At the r²SCAN level, tetragonal Ca1 In5 Zn1 (space group P4/mmm) shows an a of 4.859 Å, a c lattice constant of 7.406 Å, a mass per unit volume of 6.455 g/cc and a nearest-neighbor distance averaged over all atoms of 2.981 Å.
According to r²SCAN, monoclinic Cu1 Zr2 (space group C2/m) (at 7.5 GPa) has an a of 10.36 Å, a lattice constant b of 3.179 Å, a c lattice constant of 8.022 Å, a mass per unit volume of 7.437 g/cc, a nearest-neighbor distance averaged over all atoms of 2.615 Å and a shortest Zr nearest-neighbour distance of 2.649 Å.
At the HSE level, monoclinic Al2 N4 Sn1 Zn1 (space group Pm) shows an a of 5.266 Å, a lattice constant b of 3.236 Å, a c lattice constant of 5.583 Å, a mass per unit volume of 5.133 g/cc, a nearest-neighbor distance averaged over all atoms of 1.917 Å and a ∠(a, c) of the conventional cell of 90.01 deg.
According to r2SCAN+rVV10, trigonal Se2 Te2 Ti1 Zr1 (space group P3m1) has an a of 3.776 Å, a c lattice constant of 12.90 Å, a mass per unit volume of 5.757 g/cc and a nearest-neighbor distance averaged over all atoms of 2.692 Å.
When RuGe (P213) is measured, a = 4.85 Å (cubic). At the r²SCAN level, B20 RuGe (space group P2_13) shows an a of 4.854 Å, a mass per unit volume of 10.09 g/cc, a nearest-neighbor distance averaged over all atoms of 2.448 Å, a shortest Ge nearest-neighbour distance of 2.448 Å and a largest Ge–ligand distance in the first coordination shell of 3.020 Å.
According to HSE06+D3, trigonal Ca1 I6 Mg1 V1 (space group P312) (+2% biaxial strain in the (0001) plane) has an a of 7.502 Å, a c lattice constant of 7.018 Å, a mass per unit volume of 4.256 g/cc, a nearest-neighbor distance averaged over all atoms of 2.929 Å, a shortest Mg nearest-neighbour distance of 2.952 Å and a largest Mg–ligand distance in the first coordination shell of 2.952 Å.
According to r²SCAN, cubic In1 Ni1 Sb1 (space group F-43m) has an a of 6.218 Å, a mass per unit volume of 8.157 g/cc, a nearest-neighbor distance averaged over all atoms of 2.693 Å and a Sb–neighbour distance averaged over the 4 closest atoms of 2.693 Å.
At the HSE level, tetragonal Mg1 Pb2 S2 Se1 (space group I4/mmm) shows an a of 4.127 Å, a c lattice constant of 17.49 Å, a mass per unit volume of 6.486 g/cc and a nearest-neighbor distance averaged over all atoms of 2.699 Å.
At the r²SCAN level, CdCN2 (space group C2/m) shows an a of 6.159 Å, a lattice constant b of 3.556 Å, a c lattice constant of 5.278 Å, a mass per unit volume of 4.755 g/cc, a nearest-neighbor distance averaged over all atoms of 1.517 Å and a Cd–neighbour distance averaged over the 6 closest atoms of 2.378 Å.
According to r²SCAN, orthorhombic Br1 Cs1 F2 (space group Pnnm) has an a of 5.871 Å, a lattice constant b of 7.702 Å, a c lattice constant of 4.917 Å, a mass per unit volume of 3.746 g/cc, a nearest-neighbor distance averaged over all atoms of 2.246 Å and a shortest F nearest-neighbour distance of 1.973 Å.
According to HSE, Hg2Zn4S5Se (space group R3m) (-1% biaxial strain in the (0001) plane) has an a of 3.936 Å, a c lattice constant of 59.30 Å, a mass per unit volume of 5.647 g/cc, a nearest-neighbor distance averaged over all atoms of 2.380 Å, a shortest Se nearest-neighbour distance of 2.438 Å and a largest Se–ligand distance in the first coordination shell of 2.619 Å.
According to r²SCAN, rhombohedral Bi1 In1 Te2 (space group R3m) has an a of 4.459 Å, a c lattice constant of 24.78 Å, a mass per unit volume of 6.760 g/cc and a nearest-neighbor distance averaged over all atoms of 3.163 Å.
Experiment gives unstrained Sb (hexagonal axes, R-3m) a = 4.296, c = 11.24 Å (x-ray diffraction). Experiment gives unstrained Sb (hexagonal, R-3m) a density of 6.69 g/cm³ (293 K). At the r²SCAN level, rhombohedral antimony (+1% biaxial strain in the (11-20) plane) shows an a of 4.367 Å, a c lattice constant of 11.74 Å, a mass per unit volume of 6.308 g/cc, a nearest-neighbor distance averaged over all atoms of 2.921 Å, a shortest Sb nearest-neighbour distance of 2.921 Å and a largest Sb–ligand distance in the first coordination shell of 2.934 Å.
According to HSE, rhombohedral Ge2 Pb2 S1 Te3 (space group R3m) has an a of 4.281 Å, a c lattice constant of 44.27 Å, a mass per unit volume of 6.910 g/cc, a nearest-neighbor distance averaged over all atoms of 2.903 Å, a shortest S nearest-neighbour distance of 2.821 Å and a largest S–ligand distance in the first coordination shell of 3.057 Å.
At the r²SCAN level, rhombohedral C2 N2 Ta1 Zr3 (space group R-3m) (+1.5% biaxial strain in the (0001) plane) shows an a of 3.290 Å, a c lattice constant of 31.43 Å, a mass per unit volume of 8.566 g/cc, a nearest-neighbor distance averaged over all atoms of 2.290 Å, a shortest C nearest-neighbour distance of 2.271 Å and a largest C–ligand distance in the first coordination shell of 2.310 Å.
At the r²SCAN level, MgCdSSe (space group P4/mmm) shows an a of 3.880 Å, a c lattice constant of 5.474 Å, a mass per unit volume of 4.991 g/cc and a nearest-neighbor distance averaged over all atoms of 2.737 Å.
According to r²SCAN, rhombohedral Cd4 Hg1 S1 Te4 (space group R3m) has an a of 4.547 Å, a c lattice constant of 55.63 Å, a mass per unit volume of 5.965 g/cc, a nearest-neighbor distance averaged over all atoms of 2.749 Å, a shortest Hg nearest-neighbour distance of 2.817 Å and a largest Hg–ligand distance in the first coordination shell of 2.828 Å.
According to GGA-PBEsol, BaMn2As2O (space group P4/mmm) (remark: doubtful) has an a of 4.018 Å and a c lattice constant of 6.519 Å.
At the r²SCAN level, orthorhombic Nb1 Ni2 (space group Cmcm) (+0.8% biaxial strain in the (001) plane) shows an a of 7.866 Å, a lattice constant b of 4.527 Å, a c lattice constant of 4.409 Å, a mass per unit volume of 8.897 g/cc, a nearest-neighbor distance averaged over all atoms of 2.537 Å and a shortest Ni nearest-neighbour distance of 2.537 Å.
Experimentally, GaP (zincblende, F-43m) has a density of 4.13 g/cm³ (300 K). At the r²SCAN level, orthorhombic gallium phosphide (space group Cmc2_1) shows an a of 3.841 Å, a lattice constant b of 6.651 Å, a c lattice constant of 6.333 Å, a mass per unit volume of 4.134 g/cc, a nearest-neighbor distance averaged over all atoms of 2.357 Å and a P–neighbour distance averaged over the 4 closest atoms of 2.359 Å.
According to r²SCAN, trigonal Ge7 Si3 Sn2 (space group P3m1) has an a of 4.060 Å, a c lattice constant of 20.16 Å, a mass per unit volume of 4.790 g/cc and a nearest-neighbor distance averaged over all atoms of 2.455 Å.
According to HSE, B2PAs (space group Pmc21) (+1.2% biaxial strain in the (001) plane) has an a of 3.307 Å, a lattice constant b of 5.732 Å, a c lattice constant of 5.409 Å, a mass per unit volume of 4.131 g/cc, a nearest-neighbor distance averaged over all atoms of 1.998 Å and a shortest As nearest-neighbour distance of 2.061 Å.
At the HSE level, monoclinic B1 Ga4 N1 P4 (space group Cm) shows an a of 11.71 Å, a lattice constant b of 3.603 Å, a c lattice constant of 8.887 Å, a mass per unit volume of 4.317 g/cc, a nearest-neighbor distance averaged over all atoms of 2.060 Å and a ∠(a, c) of the conventional cell of 118.7 deg.
Experimentally, AlAs (zincblende, F-43m) has a density of 3.717 g/cm³ (300 K). At the r²SCAN level, SC16 aluminum arsenide shows an a of 6.970 Å, a mass per unit volume of 3.998 g/cc, a nearest-neighbor distance averaged over all atoms of 2.409 Å and an As–neighbour distance averaged over the 4 closest atoms of 2.489 Å.